{"formula": "Ba₂YFeO₅", "sg": "Cmc2₁, No. 36", "xc": "r²SCAN+U", "Ba 5p electron count per atom (filled states)": 5.9, "centroid of the occupied Ba 5p PDOS (E_VBM = 0) [eV]": -10.52, "Y 4d electron count per atom (filled states)": 1.3, "centroid of the occupied Y 4d PDOS (E_VBM = 0) [eV]": -1.78, "Fe 3d electron count per atom (filled states)": 5.8, "centroid of the occupied Fe 3d PDOS (E_VBM = 0) [eV]": -4.86}